Calculated properties

crystal  symmetry  case  theory  remark  E_form [eV atom⁻¹]  measured
HgZnSe2  I-42d, No. 122  -  PET-OMat-S (machine-learned potential)  -  -0.44  -
KI2  C2/m, No. 12  -  DFT (r2SCAN)  -  -1.27  -
CuGaSn  R-3m, No. 166  -  DFT (PBEsol)  -  -0.05  -
AlSn4  Ccce, No. 68  -  hybrid DFT (HSE06)  doubtful: it includes the strain energy of another functional's geometry  0.17  -
Cd4Hg2S3Te3  Cm, No. 8  -  PET-OMAD-S (machine-learned potential)  -  -0.34  -
MoIr5Al4  P4/mmm  -  PET-MAD-S 1.6 (machine-learned potential)  -  -0.85  -
CaHfIr  P4/nmm  -  vdW-DF-C09  doubtful: it includes the strain energy of another functional's geometry  -0.59  -
HfP2O6Cl2  P-3m1  -  SCAN+rVV10  -  -2.62  -
Ti3VN4  Pm-3m  -  DFT (r2SCAN)  -  -1.80  -
Ag2RuBr6  R-3, No. 148  2D sheet, 1-layer-thick film  MACE-MPA-0 (machine-learned potential)  doubtful: it includes the strain energy of another functional's geometry  -0.49  -
Cr2Rh3Zn  P4/mmm, No. 123  -  DFT (PBEsol)  -  -0.07  -
Zr2Si  P-62m, No. 189  -  DFT (r2SCAN)  -  -0.78  Zr2Si (I4/mcm): formation enthalpy -210 kJ/mol (298 K)
CsIBr2  R-3m  -  WC  doubtful: it includes the strain energy of another functional's geometry  -1.15  -
NiAg2Ir4  Cm, No. 8  -  hybrid DFT (HSE06)  -  0.48  -
HfZrTaSe6  R3, No. 146  -  MS-B86bl  doubtful: it includes the strain energy of another functional's geometry  -1.08  -
SrCaN4  C2  -  PET-MAD-S 1.6 (machine-learned potential)  -  -0.66  -